First-principles data

At the GGA-PBE level, Au5Ag in P2/m (+1.2% biaxial strain in the (001) plane) shows a longest Ag bond length in the first coordination shell of 2.995 Å and an ε_zz (z normal to the (001) plane) of -1.392 %. According to GGA-PBEsol, RhAuBi4 in I422 has an electronic DOS in a window of about ±0.2 eV centered on the Fermi energy of 0.532 states/eV per atom. At the GGA-PBEsol level, LaN3O6 in R3m (-3.6% biaxial strain in the (0001) plane) shows a cell length a of 9.945 Å, a unit cell dimension c of 4.405 Å, a theoretical density of 3.656 g cm⁻³, an average nearest-neighbor distance of 1.379 Å, a shortest O–neighbor distance in the first coordination shell of 1.255 Å and a longest O bond length in the first coordination shell of 1.257 Å. According to GGA-PBE, K4ZnPAs in R3m (remark: without LO-TO splitting) has a highest optical phonon frequency at Γ of 377 1/cm. According to PET-OMAD-S (machine-learned potential), ordered In0.5Al0.5N in Pna2_1 has an E_form of -0.7 eV/atom. At the r²SCAN level, GaAlNP in R3m shows a volume of 15 Å3/atom. According to GGA-PBEsol, KAlTe2 in I4/mcm (-2% biaxial strain in the (001) plane) has an ε(0) of 10. At the PET-MAD-S 1.6 (machine-learned potential) level, MgZrRuIn in P4mm (-1.5% uniaxial strain along [110]) shows a volume of 19 Å3/atom. According to LDA, RbCuVN2 in P-4m2 has a total magnetic moment per atom of 0.0 μ_B/atom. At the PBE+U level, In2Mn2O7 in Fd-3m (no spin) shows a calculated energy band gap of 0.0 eV. At the LDA level, SnWMoSe6 in P3m1 (remark: doubtful) shows an electronic DOS in a window of about ±0.2 eV centered on the Fermi energy of 0.338 states/eV per atom. At the HSE06 level, Mo2SSe2Te in P3m1 shows a calculated lowest direct band-gap energy E_dir of 1.189 eV.